First-principles data

At the r2SCAN level, trigonal AlN3OSiW [P3m1] shows a ΔE_f of -1.55 eV per atom.